Computed values

Y₂Ga₂Sn in P4/mbm / r²SCAN / λ at the reflectance dip 400 nm / reflectivity at the dip wavelength 51 %
Ni₁₅GeSi₄ in P4/mmm / r²SCAN / avg. Bader charge (Ni) -0.14 e / avg. Bader charge (Ge) 0.23 e / avg. Bader charge (Si) 0.46 e
Sr2NiAg in Amm2 / r²SCAN / λ at the reflectance dip 600 nm / reflectivity at the dip wavelength 52 %
Sc₂Si₉B₃₆C in Cm / r²SCAN / convex hull distance ΔE_hull 0.0 meV atom⁻¹ / atomization energy per atom 6.04 eV atom⁻¹ / theoretical density 2.59 g/cm3
BiScRuO₆ in P-31c / r²SCAN / Ru–O nearest-neighbor distance 1.94 angstrom / Sc–O nearest-neighbor distance 2.08 angstrom / Bi–O nearest-neighbor distance 2.27 angstrom
rock-salt NdSb, 121Sb Mössbauer spectrum / r²SCAN+rVV10 / Sb isomer shift relative to InSb 1.15 mm/s / quadrupole coupling eQV_zz at the Sb site 0.00 mm/s
Cs₂RbMoBr₆ in Fm-3m / r²SCAN+U+rVV10 / CBM effective mass 0.99 m_e
LaTaSn in P4/nmm / r²SCAN / maximum ρλ over the transport axes 92.8 ×10⁻¹⁶ Ω m² / charge-current spin polarization P_j 24 %
FeNi2 in Cmcm / r²SCAN / spectral extent of optical hyperbolicity 0.00 eV / avg. Im ε_inter for λ from 800 to 2500 nm 33
TiNi₄Ga₃ in P4/mmm / r²SCAN / modulus of rigidity 62.4 GPa / Young's modulus 168 GPa / Poisson ratio 0.34 / theoretical density 8.36 g/cm3 / bulk modulus under hydrostatic loading 179 GPa / elastic anisotropy index Aᵁ 2.2
turquoise (CuAl₆(PO₄)₄(OH)₈·4H₂O) / r²SCAN shifted to the HSE06 gap / zero-frequency electronic refractive index 1.58 / ε_∞ 2.50 / index of refraction at 589 nm 1.59 / optical anisotropy Δn in the long-wavelength limit 0.041 / optical birefringence at 589 nm 0.044 / Abbe coefficient 88; vs observed: refractive index = 1.62 (turquoise, at 589 nm, single value), size of the birefringence = 0.04 (turquoise, at 589 nm)
La₃Rh₂Ga₃ in P-62m / r²SCAN / ε_1 at 633 nm -5.6 / imaginary part of the dielectric constant at a wavelength of 633 nm 15
ScNiIrSi₃ in I4/mmm / r²SCAN / Drude plasma frequency 3.57 eV / Fermi-surface rms average of v_F 4.65 ×10⁵ m/s / ρ·λ 18.5 ×10⁻¹⁶ Ω m² / ħω_p,min 2.87 eV / largest principal value of ω_p 3.88 eV / best-axis ρλ 15.7 ×10⁻¹⁶ Ω m²
La₂GeSe in Pmmn / r²SCAN+rVV10 / maximum ρλ over the transport axes 178 ×10⁻¹⁶ Ω m²
Mg8Zn3Ga2 in Cmmm / r²SCAN / zinc 3d occupation number per atom 10 / normalized first moment of the occupied Zn 3d projected density of states about E_F -7.54 eV / gallium 4s occupation number per atom 1.7 / normalized first moment of the occupied Ga 4s projected density of states about E_F -6.40 eV / gallium 4p occupation number per atom 4.0 / normalized first moment of the occupied Ga 4p projected density of states about E_F -2.08 eV
Zr₂PtSi in Amm2 / r²SCAN / avg. Im ε_inter for λ from 800 to 2500 nm 32
Ca₂MnIr₃Ga₄ in P-4m2 / r²SCAN / volume dependence of the magnetic moment, ∂ln m/∂ln V 0.51 / bulk modulus under hydrostatic loading 108 GPa
Mo₅Pt₃ in Cmmm / r²SCAN / unscreened Drude plasma energy 4.99 eV / smallest principal Drude plasma energy ħω_p 4.29 eV / negative of the ratio of the real to the imaginary part of the permittivity at 633 nm 0.21 / solar-weighted absorptance of an optically thick sample 31 % / fraction of daylight transmitted by a 10-nm-thick film 13 % / spectral extent of optical hyperbolicity 0.00 eV
Cs₂LaU₃O₁₂ in R-3m / r²SCAN / formation energy per atom -3.1 eV atom⁻¹
NiIrO₄ in Cmmm / r²SCAN+U / stiffness coefficient c11 428 GPa / stiffness coefficient c12 50.1 GPa / stiffness coefficient c13 111 GPa / stiffness coefficient c22 295 GPa / stiffness coefficient c23 141 GPa / stiffness coefficient c33 442 GPa
Cs₃B₆H₁₂Se₄Br in P6₃mc / r²SCAN / first-order pressure coefficient of the electronic gap 52.1 meV/GPa / computed bandgap volume deformation potential α_V -0.65 eV / computed direct-gap volume deformation potential a_V -0.69 eV / bulk modulus under hydrostatic loading 12.4 GPa
LiCoGe in P4/nmm / r²SCAN / spectral extent of optical hyperbolicity 0.00 eV / avg. Im ε_inter for λ from 800 to 2500 nm 20
Ba2BiNbO6 in C2/m / r²SCAN / first-order pressure coefficient of the electronic gap -29.0 meV/GPa / computed bandgap volume deformation potential α_V 3.87 eV / computed direct-gap volume deformation potential a_V 3.85 eV / bulk modulus under hydrostatic loading 133 GPa
C6H5CuOS in P212121 / r²SCAN+rVV10 / hole DOS effective mass 1.7 m_e / 300 K effective density of valence-band states N_V 5.7e+19 cm^-3 / energy offset between the first and second valence bands 0.00 eV